Formula & System & Method & Remark & Shortest bond length Ga-O [Å] & Longest bond length Ga-O [Å] & Bond length Ga-O (to the adsorbate) [Å] \\
\hline
amorphous InGaZnO$_4$ with 6.9 OH groups/nm² & surface Ga atom (bonded to 3 O, and to O of the adsorbate; 1.3 Å below the adsorbate-free surface's top heavy atom) beside intact adsorbed CO2, surface coverage 0.86 nm⁻² & r2SCAN+rVV10 & one small patch, and a learned potential made the glass; the surface is metastable, as it has a lower form; at best metastable, as a reacted form is lower; a bond of the surface opens & 1.80 & 1.90 & 1.88 \\
bare β-Ga2O3(010) & surface Ga atom (bonded to 3 O, and to O of the adsorbate; 0.1 Å above the adsorbate-free surface's top heavy atom) beside reacted acetylacetone (enol) (split into C5H7O2 (on Ga) and H (on O)), coverage 0.73 per nm² & r2SCAN+rVV10 & the surface is metastable, as it has a lower form; other products may be lower & 1.82 & 1.93 & 1.91 \\